Calculated properties

With r²SCAN, we obtain for Zr-site La neighboring an O vacancy in ordered Hf0.5Zr0.5O2 in Pc (O site, 1 Hf + 2 Zr neighbours at a mean 2.11 Å, net moment 1 μB at charge -2 and 0 μB at charge -3) (remark: one charge is never the lowest (negative U)) a total mass-weighted distortion ΔQ (-2/-3) of 2.84 amu^½ Å and a max. atomic displacement, -2/-3 of 0.21 angstrom. Calculations on Si-site C neighboring an interstitial F atom in alpha-quartz SiO2 in P3_221 (total magnetic moment 0 μB for q = +1 and 1 μB for q = 0) with HSE06 (remark: the same atoms are lower as another defect; it has rearranged away from the named sites) yield a total mass-weighted distortion ΔQ (+1/0) of 11.51 amu^½ Å and a max. atomic displacement, +1/0 of 1.51 angstrom. Calculations on a vacant C site near the interface of SiO2 on 4H-SiC(11-20) (0.8 Å deep in the 4H-SiC at interface 2, bonded to 1 O atoms and 3 Si atoms) with HSE06 (remark: one site in one model; one charge is only metastable; the defect moves or rebonds away from this site; includes a wider rearrangement of the stack; this method missed its lab check; includes rebonding) yield a mass-weighted distortion ΔQ (0/-2) of 12.5 amu^½ Å. Calculations on O interstitial (O_i) near the interface, o-Hf0.5Zr0.5O2(100) on a-Al2O3 (amorphous Al2O3 layer, 4.4 Å away from interface 1, bonded to 3 aluminum atom(s) when the charge is 0 and 3 when it is -2) with HSE06 (remark: one site in one model; a metastable level; the defect moves or rebonds away from this site; a charge may be bound only by the small cell; its depth differs with its charge; this method missed its lab check; includes rebonding) yield a mass-weighted distortion ΔQ (0/-1) of 20.0 amu^½ Å. With HISS, we obtain for Rh on Ga's site in β-Ga2O3 in C2/m (on the Ga site with 6 O neighbours at a mean 2.00 Å, net spin 1 μB at charge +1 and 0 μB at charge 0) a total mass-weighted distortion ΔQ (+1/0) of 1.23 amu^½ Å and a max. atomic displacement, +1/0 of 0.08 angstrom. With HISS, we obtain for B-site Cr in cubic BN (total magnetic moment 4 μB for q = -1 and 5 μB for q = -2) a total mass-weighted distortion ΔQ (-1/-2) of 0.47 amu^½ Å and a max. atomic displacement, -1/-2 of 0.05 angstrom. Calculations on O_i near the a-HfO2/a-InGaZnO4 interface (0.0 Å into amorphous HfO2 from interface 1, bonded to 2 O at charge +2 and to 1 Ga + 1 Hf + 1 Zn at charge -2) with HSE06 (remark: one site in one model; includes a wider rearrangement of the stack; the defect moves or rebonds away from this site; not converged with the cell's size; its depth differs with its charge; this method missed its lab check; includes rebonding) yield a mass-weighted distortion ΔQ (0/-2) of 50.7 amu^½ Å. Calculations on Ga-site Ag in zinc-blende GaP in F-43m (total magnetic moment 3 μB for q = +1 and 2 μB for q = 0) with HSE06 (remark: the spin is unsure) yield a total mass-weighted distortion ΔQ (+1/0) of 1.97 amu^½ Å and a max. atomic displacement, +1/0 of 0.07 angstrom. With DD-r2SCAN, we obtain for Sc-site Mg in cubic Sc2O3 in Ia-3 (Sc site surrounded by 6 O atoms averaging 2.12 Å away, m_tot(q = 0) = 1 μB, m_tot(q = -1) = 0 μB, q = -1 not in its ground-state configuration) (remark: the same atoms are lower as another defect) a total mass-weighted distortion ΔQ (0/-1) of 2.24 amu^½ Å and a max. atomic displacement, 0/-1 of 0.23 angstrom. With r²SCAN, we obtain for substitutional Al neighboring an interstitial Fe atom in diamond cubic Si (total magnetic moment 4 μB for q = +1 and 3 μB for q = 0) (remark: one charge would lose its carrier to a band) a total mass-weighted distortion ΔQ (+1/0) of 1.61 amu^½ Å and a max. atomic displacement, +1/0 of 0.15 angstrom. Calculations on Ta on Al's site in α-Al2O3 in R-3c (net spin 0 μB at charge +2 and 1 μB at charge +1) with r²SCAN yield a total mass-weighted distortion ΔQ (+2/+1) of 1.22 amu^½ Å and a max. atomic displacement, +2/+1 of 0.11 angstrom. Calculations on N-site P neighboring an interstitial F atom in wurtzite GaN (N↑ − N↓ equivalent to 1 μB at q = +2 and 0 μB at q = +1, higher-lying local minimum at q = +1) with DD-r2SCAN (remark: it has rearranged away from the named sites; one charge is never the lowest (negative U)) yield a total mass-weighted distortion ΔQ (+2/+1) of 2.79 amu^½ Å and a max. atomic displacement, +2/+1 of 0.34 angstrom.